Simulation summary

| Compound | Case | Functional | Remark | Ionization potential [eV] |
|---|---|---|---|---|
| WMoS₄ | 2D form | revTPSS | - | 5.8 |
| Ge₂SSe | 2D form, in-plane uniaxial ε = +2%, ⊥ shortest lattice translation | GGA-PBEsol | - | 4.4 |
| Sn₂SSe₃ | 2D form | GGA-PBE | doubtful | 6.2 |
| BiAsS₃ | 2D form | GGA-PBEsol | - | 6.0 |
| GeSb2Te4 | sheet | r²SCAN | - | 4.9 |
| PtPdSe₂S₂ | 2D form, uniaxial strain of +1.5% parallel to the shortest primitive vector | GGA-PBE | doubtful | 5.7 |
| GeS | 2D form | PBE+SOC | - | 5.1 |
| BiSbSe₃ | 2D form | PBEsol+D3 | doubtful | 5.8 |
| GeInSbTe4 | sheet, on the lattice of GeBiSbTe4 | r²SCAN | doubtful | 5.5 |
| SnSb₂Se₂Te₂ | 2D form, uniaxial strain of +3.2% parallel to the shortest primitive vector | r²SCAN | doubtful | 4.7 |
| TiPtS₂Se₂ | 2D form | GGA-PBEsol | - | 5.3 |
| Bi₂Te₃ | 2D form, uniaxial strain of +2% parallel to the shortest primitive vector | GGA-PBEsol | - | 5.4 |